According to r²SCAN, Ti2RuAg2 (space group I4/mmm) has a net spin moment of 0.00 μB per atom.
According to r²SCAN, NaCoTiO4 (space group P-1) has a net spin moment of 0.00 μB per atom.
At the r²SCAN level, CaMoO4 (space group I41/amd) shows a net spin moment of 0.00 μB per atom.
According to r2SCAN+rVV10, Sn(SeO3)2 (space group P-3) has a net spin moment of 0.00 μB per atom.
According to r²SCAN, GdRu15RhGe15 (space group R3) (remark: the magnetic order is undecided) has a net spin moment of 0.23 μB per atom.
According to r2SCAN+U, CoMn2Ti3(PO4)6 (space group R3) (remark: the magnetic order is undecided) has a net spin moment of 0.36 μB per atom.
According to r²SCAN, SrCa2O3 (space group I4/mmm) has a net spin moment of 0.00 μB per atom.
According to r²SCAN, BaMg2O3 (space group Immm) has a net spin moment of 0.00 μB per atom.
At the r²SCAN level, Sm2GeSb (space group Cmcm) (remark: 4f moments left out) shows a net spin moment of 0.00 μB per atom.
According to r2SCANh, HgIn14Ge6S28 (space group P1) has a net spin moment of 0.00 μB per atom.
According to GGA-PBEsol, Mo5N8 (space group Cmcm) has a net spin moment of 0.00 μB per atom.
At the r2SCAN+rVV10 level, Li4Zn2AlSbS8 (space group C2) shows a net spin moment of 0.00 μB per atom.
According to r2SCAN+rVV10, CaAl12Si4O27 (space group P-3) has a net spin moment of 0.00 μB per atom.
According to r2SCANh, RbSr3Cu11AuO16 (space group Imm2) (remark: the magnetic order is undecided) has a net spin moment of 0.03 μB per atom.
At the HSEsol level, CsRbWMo2Tc3Sb3Se3 (space group P21/m) shows a net spin moment of 0.00 μB per atom.
At the r²SCAN level, Cu3S2 (space group R32) shows a net spin moment of 0.17 μB per atom.
At the r²SCAN level, AgTi3S6 (space group P-31m) shows a net spin moment of 0.00 μB per atom.
At the r²SCAN level, Mn3As4 (space group C2/m) shows a net spin moment of 1.32 μB per atom.
At the r²SCAN level, TbCrSi (space group P-62m) (remark: 4f moments left out) shows a net spin moment of 0.00 μB per atom.
According to r²SCAN, HfMnHg2 (space group P4/nmm) has a net spin moment of 0.00 μB per atom.
At the r2SCAN+rVV10 level, Ca2NiO3Br (space group P4/nmm) (remark: the magnetic order is undecided) shows a net spin moment of 0.14 μB per atom.
At the r²SCAN level, Ba4La2Cu5TaO14 (space group P4/mbm) shows a net spin moment of 0.00 μB per atom.
According to GGA-PBEsol, RbHf2N3 (space group P-3m1) has a net spin moment of 0.00 μB per atom.
According to r²SCAN, Zr12As13 (space group R-3m) has a net spin moment of 0.00 μB per atom.